Calculated properties

formula, symmetry, case, functional, result
rhombohedral Mn2NiCuSb2 (manganese nickel copper antimonide), R3m, "under uniaxial strain of +1.6% in the [0001] direction, other dimensions fixed", PBEsol, density of states within about 0.2 eV of the Fermi energy 0.382 states/eV per atom; spin polarization around the Fermi energy -1.58 %; max. atomic spin moment ms 3.879 μB; elastic strain energy 2.073 meV per atom; tension-positive uniaxial stress 2.608 GPa
trigonal MgZnSe2 (magnesium zinc selenide), P3m1, +0.8% (0001) biaxial strain, PBE, volume 25.5 Å³/atom